Computed values

crystal	symmetry	case	theory	average distance between the defect N and its 4 neighbouring In atoms in a supercell of 64 lattice sites sampled at a single k-point [angstrom]
cubic indium phosphide	#216	N–S defect pair (N(P)–S(P)), defect charge +1, Cs point symmetry	HSE06 at r2SCAN's lattice	2.255